Computed values

- WB<sub>6</sub> (space group R-3c): PET-MAD, harmonic, on a structure that the potential relaxed and DFT didn't wavenumber of the lowest-lying q = 0 optical phonon computed with an ML potential (negative for an unstable mode) 33 cm^-1, highest Γ-point phonon frequency without LO-TO splitting (machine-learning potential) 1004 cm^-1, MLIP-predicted frequency of the softest cell-doubling mode (negative for an unstable mode) 56 cm^-1, imaginary soft-mode frequency from an ML potential (most negative value, 0 if none) 0 cm^-1, highest phonon wavenumber calculated with a machine-learning force field 1004 cm^-1, average phonon frequency from a machine-learning interatomic potential 575 cm^-1
- GaHfSbO<sub>6</sub> (space group Pna2<sub>1</sub>): PET-MAD, harmonic, on a structure that the potential relaxed and DFT didn't wavenumber of the lowest-lying q = 0 optical phonon computed with an ML potential (negative for an unstable mode) 72 cm^-1, highest Γ-point phonon frequency without LO-TO splitting (machine-learning potential) 799 cm^-1, MLIP-predicted frequency of the softest cell-doubling mode (negative for an unstable mode) 44 cm^-1, imaginary soft-mode frequency from an ML potential (most negative value, 0 if none) 0 cm^-1, highest phonon wavenumber calculated with a machine-learning force field 804 cm^-1, average phonon frequency from a machine-learning interatomic potential 394 cm^-1
- CuCo<sub>3</sub>O<sub>4</sub> (space group P4<sub>2</sub>/mmc): PET-OMat, harmonic, on a structure that the potential relaxed and DFT didn't wavenumber of the lowest-lying q = 0 optical phonon computed with an ML potential (negative for an unstable mode) 34 cm^-1, highest Γ-point phonon frequency without LO-TO splitting (machine-learning potential) 538 cm^-1, MLIP-predicted frequency of the softest cell-doubling mode (negative for an unstable mode) 19 cm^-1, imaginary soft-mode frequency from an ML potential (most negative value, 0 if none) 0 cm^-1, highest phonon wavenumber calculated with a machine-learning force field 549 cm^-1, average phonon frequency from a machine-learning interatomic potential 292 cm^-1
- LaMnHfO5 (space group P31m): PET-OMat, harmonic, on a structure that the potential relaxed and DFT didn't wavenumber of the lowest-lying q = 0 optical phonon computed with an ML potential (negative for an unstable mode) 45 cm^-1, highest Γ-point phonon frequency without LO-TO splitting (machine-learning potential) 673 cm^-1, MLIP-predicted frequency of the softest cell-doubling mode (negative for an unstable mode) 47 cm^-1, imaginary soft-mode frequency from an ML potential (most negative value, 0 if none) 0 cm^-1, highest phonon wavenumber calculated with a machine-learning force field 675 cm^-1, average phonon frequency from a machine-learning interatomic potential 320 cm^-1
- Zn<sub>3</sub>SnO<sub>5</sub> (space group Pmn2<sub>1</sub>): PET-MAD, harmonic, on a structure that the potential relaxed and DFT didn't wavenumber of the lowest-lying q = 0 optical phonon computed with an ML potential (negative for an unstable mode) 36 cm^-1, highest Γ-point phonon frequency without LO-TO splitting (machine-learning potential) 701 cm^-1, MLIP-predicted frequency of the softest cell-doubling mode (negative for an unstable mode) 18 cm^-1, imaginary soft-mode frequency from an ML potential (most negative value, 0 if none) 0 cm^-1, highest phonon wavenumber calculated with a machine-learning force field 717 cm^-1, average phonon frequency from a machine-learning interatomic potential 337 cm^-1
- BiPd<sub>2</sub>ZrS<sub>6</sub> (space group Pm): PET-MAD, harmonic, on a structure that the potential relaxed and DFT didn't wavenumber of the lowest-lying q = 0 optical phonon computed with an ML potential (negative for an unstable mode) 11 cm^-1, highest Γ-point phonon frequency without LO-TO splitting (machine-learning potential) 522 cm^-1, MLIP-predicted frequency of the softest cell-doubling mode (negative for an unstable mode) -3 cm^-1, highest phonon wavenumber calculated with a machine-learning force field 527 cm^-1
- Zr<sub>2</sub>PtSb<sub>4</sub> (space group Cmcm): PET-MAD, harmonic, on a structure that the potential relaxed and DFT didn't wavenumber of the lowest-lying q = 0 optical phonon computed with an ML potential (negative for an unstable mode) 23 cm^-1, highest Γ-point phonon frequency without LO-TO splitting (machine-learning potential) 217 cm^-1, MLIP-predicted frequency of the softest cell-doubling mode (negative for an unstable mode) -14 cm^-1, imaginary soft-mode frequency from an ML potential (most negative value, 0 if none) -14 cm^-1, highest phonon wavenumber calculated with a machine-learning force field 218 cm^-1
- Sn<sub>3</sub>Se<sub>5</sub> (space group C2/m): PET-MAD, harmonic, on a structure that the potential relaxed and DFT didn't wavenumber of the lowest-lying q = 0 optical phonon computed with an ML potential (negative for an unstable mode) 31 cm^-1, highest Γ-point phonon frequency without LO-TO splitting (machine-learning potential) 241 cm^-1, MLIP-predicted frequency of the softest cell-doubling mode (negative for an unstable mode) 11 cm^-1, imaginary soft-mode frequency from an ML potential (most negative value, 0 if none) 0 cm^-1, highest phonon wavenumber calculated with a machine-learning force field 248 cm^-1, average phonon frequency from a machine-learning interatomic potential 128 cm^-1
- GeTaO<sub>4</sub> (space group Fmm2): PET-MAD, harmonic, on a structure that the potential relaxed and DFT didn't wavenumber of the lowest-lying q = 0 optical phonon computed with an ML potential (negative for an unstable mode) 37 cm^-1, highest Γ-point phonon frequency without LO-TO splitting (machine-learning potential) 905 cm^-1, MLIP-predicted frequency of the softest cell-doubling mode (negative for an unstable mode) 33 cm^-1, imaginary soft-mode frequency from an ML potential (most negative value, 0 if none) 0 cm^-1, highest phonon wavenumber calculated with a machine-learning force field 932 cm^-1, average phonon frequency from a machine-learning interatomic potential 377 cm^-1
- Sr5P2O2 (space group P4/nmm): PET-MAD, harmonic, on a structure that the potential relaxed and DFT didn't wavenumber of the lowest-lying q = 0 optical phonon computed with an ML potential (negative for an unstable mode) 38 cm^-1, highest Γ-point phonon frequency without LO-TO splitting (machine-learning potential) 435 cm^-1, MLIP-predicted frequency of the softest cell-doubling mode (negative for an unstable mode) -39 cm^-1, imaginary soft-mode frequency from an ML potential (most negative value, 0 if none) -39 cm^-1, highest phonon wavenumber calculated with a machine-learning force field 477 cm^-1
- TaCoSi<sub>2</sub> (space group Cmce): PET-MAD, harmonic, on a structure that the potential relaxed and DFT didn't wavenumber of the lowest-lying q = 0 optical phonon computed with an ML potential (negative for an unstable mode) 71 cm^-1, highest Γ-point phonon frequency without LO-TO splitting (machine-learning potential) 480 cm^-1, MLIP-predicted frequency of the softest cell-doubling mode (negative for an unstable mode) 39 cm^-1, imaginary soft-mode frequency from an ML potential (most negative value, 0 if none) 0 cm^-1, highest phonon wavenumber calculated with a machine-learning force field 480 cm^-1, average phonon frequency from a machine-learning interatomic potential 247 cm^-1
- Y<sub>2</sub>Cu<sub>3</sub>As<sub>4</sub> (space group P4/nmm): PET-MAD, harmonic, on a structure that the potential relaxed and DFT didn't wavenumber of the lowest-lying q = 0 optical phonon computed with an ML potential (negative for an unstable mode) -24 cm^-1, highest Γ-point phonon frequency without LO-TO splitting (machine-learning potential) 235 cm^-1, MLIP-predicted frequency of the softest cell-doubling mode (negative for an unstable mode) -24 cm^-1, imaginary soft-mode frequency from an ML potential (most negative value, 0 if none) -24 cm^-1, highest phonon wavenumber calculated with a machine-learning force field 248 cm^-1
- BaCo<sub>4</sub>Pt<sub>2</sub> (space group P-3): PET-OMat, harmonic, on a structure that the potential relaxed and DFT didn't wavenumber of the lowest-lying q = 0 optical phonon computed with an ML potential (negative for an unstable mode) 9 cm^-1, highest Γ-point phonon frequency without LO-TO splitting (machine-learning potential) 263 cm^-1, MLIP-predicted frequency of the softest cell-doubling mode (negative for an unstable mode) 6 cm^-1, imaginary soft-mode frequency from an ML potential (most negative value, 0 if none) 0 cm^-1, highest phonon wavenumber calculated with a machine-learning force field 263 cm^-1, average phonon frequency from a machine-learning interatomic potential 149 cm^-1
- Ta2O2N (space group P63/m): PET-MAD, harmonic, on a structure that the potential relaxed and DFT didn't wavenumber of the lowest-lying q = 0 optical phonon computed with an ML potential (negative for an unstable mode) 24 cm^-1, highest Γ-point phonon frequency without LO-TO splitting (machine-learning potential) 958 cm^-1, MLIP-predicted frequency of the softest cell-doubling mode (negative for an unstable mode) 15 cm^-1, imaginary soft-mode frequency from an ML potential (most negative value, 0 if none) 0 cm^-1, highest phonon wavenumber calculated with a machine-learning force field 958 cm^-1, average phonon frequency from a machine-learning interatomic potential 373 cm^-1
- La<sub>2</sub>V<sub>2</sub>Ge<sub>3</sub> (space group Pm): PET-OMat, harmonic, on a structure that the potential relaxed and DFT didn't wavenumber of the lowest-lying q = 0 optical phonon computed with an ML potential (negative for an unstable mode) 17 cm^-1, highest Γ-point phonon frequency without LO-TO splitting (machine-learning potential) 291 cm^-1, MLIP-predicted frequency of the softest cell-doubling mode (negative for an unstable mode) 9 cm^-1, imaginary soft-mode frequency from an ML potential (most negative value, 0 if none) 0 cm^-1, highest phonon wavenumber calculated with a machine-learning force field 291 cm^-1, average phonon frequency from a machine-learning interatomic potential 147 cm^-1
- Zn<sub>3</sub>BN<sub>3</sub> (space group P6<sub>3</sub>/m): PET-MAD, harmonic, on a structure that the potential relaxed and DFT didn't wavenumber of the lowest-lying q = 0 optical phonon computed with an ML potential (negative for an unstable mode) 76 cm^-1, highest Γ-point phonon frequency without LO-TO splitting (machine-learning potential) 1161 cm^-1, MLIP-predicted frequency of the softest cell-doubling mode (negative for an unstable mode) 41 cm^-1, imaginary soft-mode frequency from an ML potential (most negative value, 0 if none) 0 cm^-1, highest phonon wavenumber calculated with a machine-learning force field 1214 cm^-1, average phonon frequency from a machine-learning interatomic potential 448 cm^-1
- VCu<sub>2</sub>Bi (space group Pmm2): PET-OMat, harmonic, on a structure that the potential relaxed and DFT didn't wavenumber of the lowest-lying q = 0 optical phonon computed with an ML potential (negative for an unstable mode) 3 cm^-1, highest Γ-point phonon frequency without LO-TO splitting (machine-learning potential) 296 cm^-1, MLIP-predicted frequency of the softest cell-doubling mode (negative for an unstable mode) -14 cm^-1, imaginary soft-mode frequency from an ML potential (most negative value, 0 if none) -14 cm^-1, highest phonon wavenumber calculated with a machine-learning force field 296 cm^-1
- Mg<sub>5</sub>P<sub>2</sub>Te<sub>2</sub> (space group P-3m1): PET-MAD, harmonic, on a structure that the potential relaxed and DFT didn't wavenumber of the lowest-lying q = 0 optical phonon computed with an ML potential (negative for an unstable mode) 66 cm^-1, highest Γ-point phonon frequency without LO-TO splitting (machine-learning potential) 337 cm^-1, MLIP-predicted frequency of the softest cell-doubling mode (negative for an unstable mode) 32 cm^-1, imaginary soft-mode frequency from an ML potential (most negative value, 0 if none) 0 cm^-1, highest phonon wavenumber calculated with a machine-learning force field 391 cm^-1, average phonon frequency from a machine-learning interatomic potential 196 cm^-1
- MgAlSb (space group P3m1): PET-MAD, harmonic, on a structure that the potential relaxed and DFT didn't wavenumber of the lowest-lying q = 0 optical phonon computed with an ML potential (negative for an unstable mode) -10 cm^-1, highest Γ-point phonon frequency without LO-TO splitting (machine-learning potential) 377 cm^-1, MLIP-predicted frequency of the softest cell-doubling mode (negative for an unstable mode) -95 cm^-1, imaginary soft-mode frequency from an ML potential (most negative value, 0 if none) -95 cm^-1, highest phonon wavenumber calculated with a machine-learning force field 389 cm^-1
- AuScGeO5 (space group Pmma): PET-MAD, harmonic, on a structure that the potential relaxed and DFT didn't wavenumber of the lowest-lying q = 0 optical phonon computed with an ML potential (negative for an unstable mode) 28 cm^-1, highest Γ-point phonon frequency without LO-TO splitting (machine-learning potential) 841 cm^-1, MLIP-predicted frequency of the softest cell-doubling mode (negative for an unstable mode) 20 cm^-1, imaginary soft-mode frequency from an ML potential (most negative value, 0 if none) 0 cm^-1, highest phonon wavenumber calculated with a machine-learning force field 841 cm^-1, average phonon frequency from a machine-learning interatomic potential 375 cm^-1
- Mg<sub>3</sub>SbP (space group P6<sub>3</sub>cm): PET-MAD, harmonic, on a structure that the potential relaxed and DFT didn't wavenumber of the lowest-lying q = 0 optical phonon computed with an ML potential (negative for an unstable mode) 47 cm^-1, highest Γ-point phonon frequency without LO-TO splitting (machine-learning potential) 448 cm^-1, MLIP-predicted frequency of the softest cell-doubling mode (negative for an unstable mode) 31 cm^-1, imaginary soft-mode frequency from an ML potential (most negative value, 0 if none) 0 cm^-1, highest phonon wavenumber calculated with a machine-learning force field 448 cm^-1, average phonon frequency from a machine-learning interatomic potential 198 cm^-1
- Bi2CrS4 (space group P21/m): PET-OMat, harmonic, on a structure that the potential relaxed and DFT didn't wavenumber of the lowest-lying q = 0 optical phonon computed with an ML potential (negative for an unstable mode) 8 cm^-1, highest Γ-point phonon frequency without LO-TO splitting (machine-learning potential) 322 cm^-1, MLIP-predicted frequency of the softest cell-doubling mode (negative for an unstable mode) 4 cm^-1, imaginary soft-mode frequency from an ML potential (most negative value, 0 if none) 0 cm^-1, highest phonon wavenumber calculated with a machine-learning force field 323 cm^-1, average phonon frequency from a machine-learning interatomic potential 175 cm^-1
- Lu<sub>2</sub>MoO<sub>5</sub> (space group C2/m): PET-MAD, harmonic, on a structure that the potential relaxed and DFT didn't wavenumber of the lowest-lying q = 0 optical phonon computed with an ML potential (negative for an unstable mode) 104 cm^-1, highest Γ-point phonon frequency without LO-TO splitting (machine-learning potential) 750 cm^-1, MLIP-predicted frequency of the softest cell-doubling mode (negative for an unstable mode) 53 cm^-1, imaginary soft-mode frequency from an ML potential (most negative value, 0 if none) 0 cm^-1, highest phonon wavenumber calculated with a machine-learning force field 750 cm^-1, average phonon frequency from a machine-learning interatomic potential 323 cm^-1
- Mg3TiSe5 (space group P21/m): PET-MAD, harmonic, on a structure that the potential relaxed and DFT didn't wavenumber of the lowest-lying q = 0 optical phonon computed with an ML potential (negative for an unstable mode) 16 cm^-1, highest Γ-point phonon frequency without LO-TO splitting (machine-learning potential) 340 cm^-1, MLIP-predicted frequency of the softest cell-doubling mode (negative for an unstable mode) 7 cm^-1, imaginary soft-mode frequency from an ML potential (most negative value, 0 if none) 0 cm^-1, highest phonon wavenumber calculated with a machine-learning force field 343 cm^-1, average phonon frequency from a machine-learning interatomic potential 163 cm^-1
- Mg<sub>2</sub>Ti<sub>3</sub> (space group P4/nmm): PET-MAD, harmonic, on a structure that the potential relaxed and DFT didn't wavenumber of the lowest-lying q = 0 optical phonon computed with an ML potential (negative for an unstable mode) 52 cm^-1, highest Γ-point phonon frequency without LO-TO splitting (machine-learning potential) 281 cm^-1, MLIP-predicted frequency of the softest cell-doubling mode (negative for an unstable mode) 27 cm^-1, imaginary soft-mode frequency from an ML potential (most negative value, 0 if none) 0 cm^-1, highest phonon wavenumber calculated with a machine-learning force field 313 cm^-1, average phonon frequency from a machine-learning interatomic potential 200 cm^-1
- Zn3O2Se (space group P21): PET-MAD, harmonic, on a structure that the potential relaxed and DFT didn't wavenumber of the lowest-lying q = 0 optical phonon computed with an ML potential (negative for an unstable mode) 23 cm^-1, highest Γ-point phonon frequency without LO-TO splitting (machine-learning potential) 600 cm^-1, MLIP-predicted frequency of the softest cell-doubling mode (negative for an unstable mode) 11 cm^-1, imaginary soft-mode frequency from an ML potential (most negative value, 0 if none) 0 cm^-1, highest phonon wavenumber calculated with a machine-learning force field 611 cm^-1, average phonon frequency from a machine-learning interatomic potential 261 cm^-1
- Mg<sub>3</sub>NiSb (space group R3m): PET-OMat, harmonic, on a structure that the potential relaxed and DFT didn't wavenumber of the lowest-lying q = 0 optical phonon computed with an ML potential (negative for an unstable mode) 7 cm^-1, highest Γ-point phonon frequency without LO-TO splitting (machine-learning potential) 402 cm^-1, MLIP-predicted frequency of the softest cell-doubling mode (negative for an unstable mode) -73 cm^-1, imaginary soft-mode frequency from an ML potential (most negative value, 0 if none) -73 cm^-1, highest phonon wavenumber calculated with a machine-learning force field 402 cm^-1
- Ba<sub>2</sub>Sr<sub>2</sub>BeO<sub>5</sub> (space group C2/m): PET-MAD, harmonic, on a structure that the potential relaxed and DFT didn't wavenumber of the lowest-lying q = 0 optical phonon computed with an ML potential (negative for an unstable mode) -18 cm^-1, highest Γ-point phonon frequency without LO-TO splitting (machine-learning potential) 771 cm^-1, MLIP-predicted frequency of the softest cell-doubling mode (negative for an unstable mode) -18 cm^-1, imaginary soft-mode frequency from an ML potential (most negative value, 0 if none) -18 cm^-1, highest phonon wavenumber calculated with a machine-learning force field 801 cm^-1
- Y3MoN5 (space group Pnma): PET-MAD, harmonic, on a structure that the potential relaxed and DFT didn't wavenumber of the lowest-lying q = 0 optical phonon computed with an ML potential (negative for an unstable mode) 30 cm^-1, highest Γ-point phonon frequency without LO-TO splitting (machine-learning potential) 907 cm^-1, MLIP-predicted frequency of the softest cell-doubling mode (negative for an unstable mode) 28 cm^-1, imaginary soft-mode frequency from an ML potential (most negative value, 0 if none) 0 cm^-1, highest phonon wavenumber calculated with a machine-learning force field 908 cm^-1, average phonon frequency from a machine-learning interatomic potential 343 cm^-1
- In<sub>2</sub>Hf<sub>2</sub>(Se<sub>2</sub>)(P<sub>2</sub>Se<sub>6</sub>)Se<sub>4</sub> (space group P-1): PET-MAD, harmonic, on a structure that the potential relaxed and DFT didn't wavenumber of the lowest-lying q = 0 optical phonon computed with an ML potential (negative for an unstable mode) 18 cm^-1, highest Γ-point phonon frequency without LO-TO splitting (machine-learning potential) 463 cm^-1, MLIP-predicted frequency of the softest cell-doubling mode (negative for an unstable mode) 9 cm^-1, imaginary soft-mode frequency from an ML potential (most negative value, 0 if none) 0 cm^-1, highest phonon wavenumber calculated with a machine-learning force field 468 cm^-1, average phonon frequency from a machine-learning interatomic potential 154 cm^-1
- platinum(III) oxide (Pt<sub>2</sub>O<sub>3</sub>) (space group Cmc2<sub>1</sub>): PET-MAD, harmonic, on a structure that the potential relaxed and DFT didn't wavenumber of the lowest-lying q = 0 optical phonon computed with an ML potential (negative for an unstable mode) -25 cm^-1, highest Γ-point phonon frequency without LO-TO splitting (machine-learning potential) 731 cm^-1, MLIP-predicted frequency of the softest cell-doubling mode (negative for an unstable mode) -25 cm^-1, imaginary soft-mode frequency from an ML potential (most negative value, 0 if none) -25 cm^-1, highest phonon wavenumber calculated with a machine-learning force field 744 cm^-1
- MnScThO<sub>5</sub> (space group Pc): PET-OMat, harmonic, on a structure that the potential relaxed and DFT didn't wavenumber of the lowest-lying q = 0 optical phonon computed with an ML potential (negative for an unstable mode) 33 cm^-1, highest Γ-point phonon frequency without LO-TO splitting (machine-learning potential) 671 cm^-1, MLIP-predicted frequency of the softest cell-doubling mode (negative for an unstable mode) 14 cm^-1, imaginary soft-mode frequency from an ML potential (most negative value, 0 if none) 0 cm^-1, highest phonon wavenumber calculated with a machine-learning force field 671 cm^-1, average phonon frequency from a machine-learning interatomic potential 323 cm^-1